- hydroxylated wurtzite ZnO(0001), with 5.6 bridging OH per nm², Sn atom (in C2H7OSn; bonded to O and 2 C, and to O of the surface) of the adsorbed product of the step O-SnMe3* + H2O → O-SnMe2(OH)* + CH4 (earlier: SnMe4 binds at O-H and loses Me as CH4), coverage 0.92 per nm²: HSE06 ΔSCF on r2SCAN+rVV10 geometries (remark: not checked against measurements; the slab has an unscreened polarization field; the product may have lower forms) core-level Sn 3d5/2 binding-energy shift (relative to Sn bonded to 4 C in gaseous SnMe4) -1.24 eV